DFT results

With r2SCAN+rVV10, we obtain for the band of the bend of OH bonded to Si (mixed with the Si-O stretch of OH bonded to Si; the 3rd highest in wavenumber of 4 such; one mode per cell) at the reacting site after the step O-H* + Si(nPr)(OMe)3 → O-Si(nPr)(OMe)2* + MeOH on α-cristobalite SiO2(101) with 4.9 single silanols per nm² (1.6 nm² cell) (remark: such values missed their lab check in r2SCAN+rVV10; the product may have lower forms) a harmonic vibrational wavenumber ν̃ of 933 cm⁻¹.